{"formula": "La2Pd4InAl3", "sg": "C222", "case": "neutral Pd vacancy (site 2 of 3), 30-atom cell", "xc": "HSE06", "electronic DOS in a window of about ±0.4 eV centered on the Fermi energy [states/eV per atom]": 0.496}
{"formula": "Nb2 S5 Se1 W1", "sg": "Cm, #8", "case": "neutral point defect V_W, 36-atom supercell", "xc": "GFN1-xTB (tight binding)", "electronic DOS in a window of about ±0.4 eV centered on the Fermi energy [states/eV per atom]": 0.847}
{"formula": "Al3 Mo4", "sg": "I4/mmm, #139", "case": "point defect Pb_Al (next to 8 Al and 6 Mo), 1 in every 15 substituted", "xc": "r2SCAN", "electronic DOS in a window of about ±0.4 eV centered on the Fermi energy [states/eV per atom]": 0.479}
{"formula": "Al2 Ti1", "sg": "Pmmn, #59", "case": "neutral point defect H_i, 24-atom supercell", "xc": "r2SCAN", "electronic DOS in a window of about ±0.4 eV centered on the Fermi energy [states/eV per atom]": 0.617}
{"formula": "ZrSe2 (zirconium diselenide)", "sg": "P6_3/mmc, #194", "case": "neutral point defect V_Se (site 2 of 2), 36-atom supercell", "xc": "rVV10", "electronic DOS in a window of about ±0.4 eV centered on the Fermi energy [states/eV per atom]": 0.332}
{"formula": "Pt9 Sn1 Zn2", "sg": "P4/mmm, #123", "xc": "r²SCAN+rVV10", "electronic DOS in a window of about ±0.4 eV centered on the Fermi energy [states/eV per atom]": 0.659}
{"formula": "V2Sn2SSe7", "sg": "Cm", "xc": "rVV10", "electronic DOS in a window of about ±0.4 eV centered on the Fermi energy [states/eV per atom]": 0.620, "spin polarisation in the vicinity of the Fermi level [%]": 35.81, "maximum site-projected spin moment [μ_B]": 0.878}
{"formula": "Co1 Y2 Zn1", "sg": "P4/mmm, #123", "case": "neutral point defect V_Zn, 32-atom supercell", "xc": "SOGGA", "electronic DOS in a window of about ±0.4 eV centered on the Fermi energy [states/eV per atom]": 0.812, "spin polarisation in the vicinity of the Fermi level [%]": -8.62, "net spin magnetic moment per cell [μ_B]": 4.599, "maximum site-projected spin moment [μ_B]": 0.974}
{"formula": "Fe3 Ni4 Pd1 Pt4", "sg": "Pm, #6", "case": "neutral point defect V_Ni (next to 4 Fe, 4 Ni, 2 Pd and 2 Pt), 24-atom supercell", "xc": "MS1", "electronic DOS in a window of about ±0.4 eV centered on the Fermi energy [states/eV per atom]": 0.623, "spin polarisation in the vicinity of the Fermi level [%]": -42.44, "net spin magnetic moment per cell [μ_B]": 29.43, "maximum site-projected spin moment [μ_B]": 3.326}
{"formula": "Sc7 Y1", "sg": "Fm-3m, #225", "case": "point defect La_Y, 1 in every 4 substituted", "xc": "r2SCAN", "electronic DOS in a window of about ±0.4 eV centered on the Fermi energy [states/eV per atom]": 1.731}
{"formula": "Ti4Ir2Co", "sg": "R-3m", "case": "neutral Ti vacancy (7-fold site), 28-atom cell", "xc": "HSE03", "electronic DOS in a window of about ±0.4 eV centered on the Fermi energy [states/eV per atom]": 0.561, "spin polarisation in the vicinity of the Fermi level [%]": 15.15, "maximum site-projected spin moment [μ_B]": 1.839}
{"formula": "Au2 Sb1 Y5", "sg": "I4/mcm, #140", "xc": "optB88-vdW", "electronic DOS in a window of about ±0.4 eV centered on the Fermi energy [states/eV per atom]": 0.922}
{"formula": "Cu3 Ge4 La2 Pd1", "sg": "P-4m2, #115", "xc": "PBEsol", "electronic DOS in a window of about ±0.4 eV centered on the Fermi energy [states/eV per atom]": 0.428}
{"formula": "As9 S2 Se4", "sg": "P-1, #2", "xc": "r²SCAN+D3(BJ)", "remark": "doubtful: the cells may differ in a second way, such as a distortion that only some of them made, so their differences needn't come from the stated change", "electronic DOS in a window of about ±0.4 eV centered on the Fermi energy [states/eV per atom]": 0.391, "mixing enthalpy with respect to R-3m As3Se2 and R-3m As3S2 [meV/atom]": -6.590}
{"formula": "MnSbTe", "case": "neutral Te-on-Sb antisite in a sheet, 36-atom cell", "xc": "r2SCAN", "electronic DOS in a window of about ±0.4 eV centered on the Fermi energy [states/eV per atom]": 0.428, "spin polarisation in the vicinity of the Fermi level [%]": 17.26, "net spin magnetic moment per cell [μ_B]": 35.71, "maximum site-projected spin moment [μ_B]": 3.518}
{"formula": "LaRuPdSi2", "sg": "I-4m2", "xc": "PBEsol", "electronic DOS in a window of about ±0.4 eV centered on the Fermi energy [states/eV per atom]": 0.549}